Simulation summary

Compound; Symmetry; Theory; Remark; Energy of mixing from Sr2Pd2Ag and Ba2Pd2Ag in the Immm structure [meV/atom]
Ag2Pd4Sr3Ba; C2; vdW-DF-cx; doubtful: it includes the strain energy of another functional's geometry; 2.337